Simulation summary

[r²SCAN] KTh4As5 [R-3m], (0001) surface, another cut: surface energy γ = 0.8 J/m²
[r²SCAN] LaRu₃B₂ [P6/mmm, No. 191]: formation energy from the elements = -0.4 eV per atom
[r²SCAN] SrLu₁₁Ir₁₂ [P4/mmm, No. 123]: specific surface energy of the easiest face in its most favourable termination = 0.44 J/m², work function Φ for the most stable facet and termination = 3.29 eV
[r²SCAN] Li15Mg2Ga15O32 [R-3m]: formation energy from the elements = -2.2 eV per atom
[r²SCAN] CoIrGa2 [Fm-3m]: maximum local magnetic moment = 1.23 μ_B, spontaneous magnetization = 0.00 T, abs((N_↑ − N_↓)/(N_↑ + N_↓)) at EF = 0.0 %, magnetic energy difference ΔE = E_other − EFM (lowest-energy other order) = -91 meV per magnetic atom
[r²SCAN] La₂Ru₂Al [Cmce, No. 64]: V/N = 22 A^3/atom
[r²SCAN] LiTlO₂ [R-3m, No. 166]: electronic part of the relative permittivity at the r²SCAN level = 5.01
[r2SCAN] 10^20.11 cm⁻³ Ga-doped Ge–10 at.% Si grown at a temperature of 600 °C (remark: an upper limit): log₁₀ of the concentration of compensating charges in cm⁻³ = 12
[r²SCAN] NiAs-type FeSb [P63/mmc]: density ρ = 7.99 g/cm³, E_compound − E_competing phases = 90 meV/atom, E_coh = 3.52 eV per atom, N(EF) = 0.51 per eV per atom [experimental value: density = 8.05 g/cm³ (hexagonal, X-ray diffraction)]
[r2SCAN+rVV10] CaNiGe [Pnma, No. 62], (101)-oriented surface, nonmagnetic calculation: surface energy γ = 0.8 J/m²
[r²SCAN] Cr5Ge3 [I4/mcm], no spin: formation energy from the elements = 0.2 eV per atom
[r²SCAN] Mg₂NiSi [P6₃/mmc, No. 194]: V/N = 16 A^3/atom
[r²SCAN] GdCu₂Sn₂ [P4/nmm, No. 129]: V/N = 20 A^3/atom
[RPBE against the same mixture] Dy₆Ni₁₆Si₇ [Fm-3m, No. 225], compare: mixture: RPBE formation energy with respect to the mixture of competing phases = 29 meV/atom
[PET-MAD, on a structure that it relaxed and DFT didn't] YRh₃B₂ [P6/mmm, No. 191], (11-21)-oriented surface: ΔE_ads of N* (MLFF energy, MLFF-optimised geometry) = -1.14 eV
[r2SCAN+rVV10] ThSe₂ (thorium(IV) selenide) [Pnma, No. 62], (011)-oriented surface: ionization potential = 5.7 eV
[r²SCAN] PrMgGe [P4/nmm, No. 129], (001)-oriented surface: electron work function = 2.8 eV
[PBE] rock-salt lanthanum monoselenide, (100)-oriented surface: surface energy γ = 0.5 J/m²
[r²SCAN] TbTh₂Al₆ [P6/mmm, No. 191]: formation energy from the elements = -0.5 eV per atom
[PBE] CsLaOs₄P₄ [P4/mmm, No. 123], (001)-oriented surface, differently terminated: surface energy γ = 0.5 J/m²
[r²SCAN] PbZrMo₂S₆ [P6₃/mcm, No. 193]: net magnetic moment μ = 0.0 Bohr magnetons per atom
[r²SCAN] SrY₂S₄ [Fd-3m, No. 227]: V/N = 28 A^3/atom
[r2SCAN] SnS:Na ([Na] = 10^18.56 cm⁻³, growth temperature 300 °C, anion share 1) (remark: an upper limit): log₁₀ of the concentration of compensating charges in cm⁻³ = 12
[HSE06, with the vacuum from r2SCAN+rVV10] PaCBr [P4/nmm, No. 129], (001)-oriented surface: HSE06 ionization potential = 5.50 eV, EA (HSE06, most stable surface) = 3.88 eV